{"compound": "amorphous SiO2 with 4.1 OH per nm²", "system": "reaction Ru(PhEt)(Et-chd) → Ru(PhEt)* + Et-chd (Ru(PhEt)(Et-chd) = (1-ethyl-1,4-cyclohexadiene)(ethylbenzene)ruthenium) at a full inhibitor layer of butylphosphonic acid (bound by BuPO3H2 + OH* → PC4H10O3* + H2O; 3.4 per nm²), 1.45 nm² cell, gas at 10 Pa", "method": "transition-state theory on HSE06-D3(BJ)//r2SCAN+rVV10", "remark": "not checked against measurements; from a constrained structure, not a true saddle; one patch of a glass that a learned potential made; the constraint may raise the top; the slab has a lower form; the true top may be higher; with estimated vibrations", "log10 of the rate constant from the adsorbed state in s⁻¹ at 250 °C": -28.4}